Compound; Space group; Theory; Lattice vibrational free energy at 50 K [meV atom⁻¹]; Lattice vibrational free energy at 100 K [meV atom⁻¹]; Lattice vibrational free energy at 200 K [meV atom⁻¹]; Lattice vibrational free energy at 298 K [meV atom⁻¹]; Lattice vibrational free energy at 600 K [meV atom⁻¹]; Lattice vibrational free energy at 1000 K [meV atom⁻¹]
PtCoCuS4; Imma, orthorhombic; r2SCAN; 48; 46; 34; 14; -89; -284
W3Ta; P2/m, monoclinic; r2SCAN; 30; 27; 9; -19; -150; -384